First-principles data

3C-silicon carbide [F-43m], carbon interstitial, 3C polytype, charge +1, spin 1/2, about D2 symmetry, nucleus: Si with 4 C at 1.87 to 1.90 Å, 3.08 Å from the atom with the most spin, mean of 4 alike / DD-PBE0 on HSE06 geometries / net spin on the atom (in its Voronoi cell) 0.001 electrons
silicon (Si), osmium interstitial, charge +1, spin 1/2, about D2d symmetry, nucleus: Si with 4 Si at 2.33 to 2.36 Å, 4.79 Å from the atom with the most spin, mean of 4 alike / DD-PBE0 on HSE06 geometries (remark: sensitive to the k-mesh) / net spin on the atom (in its Voronoi cell) 0.003 electrons
aluminum nitride (AlN), complex of carbon incorporated on the nitrogen sublattice and the nitrogen vacancy, charge +1, spin 1/2, about Cs symmetry, nucleus: Al with 4 N at 1.87 to 1.91 Å, 2.98 Å from the atom with the most spin, mean of 2 alike / hybrid DFT (HSE06) / net spin on the atom (in its Voronoi cell) 0.003 electrons / net s spin on the atom (in its PAW sphere) 0.001 electrons / net p spin on the atom (in its PAW sphere) 0.001 electrons
disilicon dinitride oxide (Si₂N₂O) [Cmc2₁], complex of the nitrogen vacancy and the silicon vacancy, charge 0, spin 1/2, about C1 symmetry, nucleus: Si with 1 O at 1.62 Å and 3 N at 1.72 to 1.74 Å, 4.26 Å from the atom with the most spin / PBEsol on HSE06 geometries / net spin on the atom (in its Voronoi cell) 0.000 electrons
baddeleyite-type hafnia, gold incorporated on the hafnium sublattice, charge 0, spin 1/2, about C1 symmetry, nucleus: Hf with 7 O at 2.07 to 2.16 Å, 2.07 Å from the atom with the most spin / hybrid DFT (HSE06) (remark: this charge is never the stable one) / net spin on the atom (in its Voronoi cell) -0.017 electrons / net s spin on the atom (in its PAW sphere) -0.001 electrons / net p spin on the atom (in its PAW sphere) -0.001 electrons / net d spin on the atom (in its PAW sphere) -0.017 electrons
C [Fd-3m], B on C's site next to a vacancy of C, charge 0, spin 1/2, about Cs symmetry, nucleus: C with 4 C at 1.53 to 1.55 Å, 2.43 Å from the atom with the most spin, mean of 2 alike / r2SCAN on HSE06 geometries (remark: may be spin-contaminated) / net spin on the atom (in its Voronoi cell) 0.032 electrons
hexagonal lanthana, complex of nitrogen incorporated on the oxygen sublattice and the lanthanum vacancy, charge +1, spin 1/2, on the O site with 4 La at a mean 2.39 Å, about C1 symmetry, nucleus: La with 7 O at 2.35 to 2.61 Å and 1 N at 2.96 Å, 2.96 Å from the atom with the most spin / hybrid DFT (HSE06) / net spin on the atom (in its Voronoi cell) 0.003 electrons / net f spin on the atom (in its PAW sphere) 0.001 electrons
beta-silicon nitride [P6₃/m], phosphorus incorporated on the nitrogen sublattice, charge +1, spin 1/2, on the N site with 3 Si at a mean 1.73 Å, about C3h symmetry, nucleus: Si with 3 N at 1.70 to 1.71 Å and 1 P at 2.12 Å, 2.12 Å from the atom with the most spin, mean of 3 alike / hybrid DFT (HSE06) (remark: this charge is never the stable one) / net spin on the atom (in its Voronoi cell) 0.010 electrons / net s spin on the atom (in its PAW sphere) -0.002 electrons / net p spin on the atom (in its PAW sphere) -0.006 electrons / net d spin on the atom (in its PAW sphere) 0.004 electrons
alpha-quartz SiO2 [P3221], interstitial Pt, charge +1, spin 1/2, about C2 symmetry, nucleus: Pt with 2 O at 2.05 Å, part of the defect and with the most spin / r2SCAN on HSE06 geometries / net spin on the atom (in its Voronoi cell) 0.764 electrons
wurtzite GaN [P63mc], Cu on Ga's site, charge +1, spin 3/2, about C3v symmetry, nucleus: Ga with 4 N at 1.94 to 1.96 Å, 6.37 Å from the atom with the most spin, mean of 6 alike / hybrid DFT (HSE06) / net spin on the atom (in its Voronoi cell) 0.001 electrons / net d spin on the atom (in its PAW sphere) 0.001 electrons
α-aluminum oxide, complex of germanium incorporated on the aluminum sublattice and a hydrogen interstitial, charge +1, spin 1/2, about C1 symmetry, nucleus: O with 3 Al at 1.85 to 1.99 Å and 1 Ge at 1.93 Å, 1.93 Å from the atom with the most spin / r2SCAN on HSE06 geometries (remark: this charge is never the stable one) / net spin on the atom (in its Voronoi cell) 0.122 electrons
zincblende Si₀.₅Ge₀.₅, complex of the germanium vacancy and the silicon vacancy, an ordered alloy, charge -2, spin 1, about Cs symmetry, nucleus: Si with 4 Ge at 2.40 to 2.42 Å, 2.42 Å from the atom with the most spin, mean of 2 alike / PBEsol on HSE06 geometries (remark: not a gapped ground state in this method) / net spin on the atom (in its Voronoi cell) 0.040 electrons